DFT results

| Formula | Space group | Functional | HSE06 energy gap without minus with spin-orbit interaction [eV] |
|---|---|---|---|
| trigonal K<sub>2</sub>Pb<sub>2</sub>BiSb | P3m1 | HSE06 with spin-orbit coupling | 0.52 |
| tetragonal Sc<sub>2</sub>CuGa<sub>3</sub> | I-42d | HSE06 with spin-orbit coupling | 0.00 |
| Zn3As2 | Pn-3m | HSE06 with spin-orbit coupling | 0.00 |